Calculated properties

compound  space group  system  experiment  functional  γ<sub>surf</sub> [J m-2]
PuSi  Pnma  (210) surface  -  r2SCAN  1.16
Ca<sub>2</sub>ZnAsN  P2<sub>1</sub>/m  (11-2) slab  -  r2SCAN+rVV10  0.89
orthorhombic CaVO<sub>3</sub>  Pnma  (120) slab  -  r2SCAN  0.96
CsSCN  Pnma  (100) slab  -  r2SCAN  0.13
AgPN<sub>2</sub>  I-42d  (112) slab  -  r2SCAN  1.66
ordered LaGa<sub>0.125</sub>Al<sub>0.875</sub>O<sub>3</sub>  Pm-3m  (211) slab  -  r2SCAN  1.94
CaPdAs  Pnma  (101) slab  -  r2SCAN  0.76
Sc<sub>6</sub>N<sub>5</sub>  C2/m  (131) slab  -  r2SCAN+rVV10  1.57
Na<sub>2</sub>MgSiO<sub>4</sub>  Pc  (100) slab  -  r2SCAN  1.02
Nb<sub>4</sub>CoSi  P4/mcc  (221) slab, non-spin-polarized  -  PBEsol  2.81
Sr<sub>24</sub>Hf<sub>6</sub>O<sub>35</sub>Se  P1  (110) slab  -  r2SCAN  0.94
stannite Cu<sub>2</sub>CdGeSe<sub>4</sub>  -  (001) slab  -  r2SCAN  0.31
MgAl2O4  P4122  (001) surface  MgAl2O4 (spinel, Fd-3m): mean surface energy = 1.8 J/m² (surface enthalpy, average over faces, derived indirectly, oxide melt solution calorimetry)  r2SCAN  1.78
ScIn15Sb16  Cm  (041) surface  -  r2SCAN+rVV10  0.48
TiNb<sub>4</sub>Mo<sub>3</sub>  Im-3m  (310) slab  -  r2SCAN  2.75
Li<sub>2</sub>Sr<sub>2</sub>Nb<sub>3</sub>O<sub>10</sub>  I4/mmm  (100) slab  -  r2SCAN+rVV10  1.21